Calculated properties

r2SCAN run on tetragonal W3Si4 (I4/mmm, tetragonal), (112)-oriented surface finished: specific surface energy = 2.6 J m-2
r2SCAN run on tetragonal Zr2As3Se (P4mm, tetragonal) finished: magnetization M = 0.0 μB per atom
Meep, on r2SCAN+rVV10 with the gap of HSE06 run on CuZnGaSe3 (C2221) finished: wire grid polarizer contrast ratio at 365 nm = 13.0 dB, 365 nm transmittance as a wire-grid polarizer = 76 %
r2SCAN run on orthorhombic TiNiSi finished: calculated density = 5.75 g/cm3, energy relative to the most stable decomposition products = -81 meV/atom, cohesive energy (E_coh) = 5.54 eV/atom, electronic density of states at the Fermi level N(E_F) = 0.12 per eV per atom
r2SCAN run on cubic KBaLaWO6 (F-43m, cubic) finished: magnetization M = 0.0 μB per atom
r2SCAN run on monoclinic ScNi3Zn9 (C2/m, monoclinic) finished: ρ(300 K) for 8 nm × 8 nm wire (r2SCAN, SOC-corrected where applicable) = 33.6 uOhm cm, r2SCAN Drude scattering time τ of electrons at 300 K, including any SOC correction = 13.9 fs, r2SCAN Ziman electron-phonon resistivity at 77 K, SOC-corrected where applicable = 3.40 uOhm cm, ω_p (r2SCAN + SOC correction, if any) = 4.18 eV, (1/ρ)(dρ/dT) of the phonon-limited resistivity at 300 K in r2SCAN with any SOC correction = 0.357 % per K, resistivity anisotropy ρ_max/ρ_min (r2SCAN, with any spin-orbit correction) = 1.55
TASK run on monoclinic Sn3WO6 (C2/c, monoclinic) finished: theoretical smallest vertical gap minus fundamental gap at the TASK level = 0.05 eV
r2SCANh, of the electrons alone, at long wavelengths run on tetragonal MgHgCd2S4 (I-42m, tetragonal) finished: optical anisotropy Δn = 0.010, refraction index = 2.283